Computed values

the reaction Ir(MeCp)(chd)* → Ir(chd)* + (MeCp)* on Ir(211) precovered with 7.7 CO per nm² (1.82 nm² cell, chd: 1,3-cyclohexadiene) was studied in optB88-vdW//rev-vdW-DF2 (remark: the same calculation in rev-vdW-DF2 missed its lab check on clean surfaces' barriers; any barrier to entering the layer is left out), where its transition-state energy relative to the gas-phase reactant equals -1.43 eV.

Within HISS, interstitial F in amorphous In2O3 (at a site where it rests at charge -1 as a fluoride ion, with F bonded to In at 2.20 Å, In at 2.27 Å, In at 2.45 Å, In at 2.48 Å, Fermi level at the conduction band minimum, against ½F2) (remark: a learned potential made the glass; not checked against measurements; one site in one model) is found to have an E^f (q = -1) of -2.99 eV.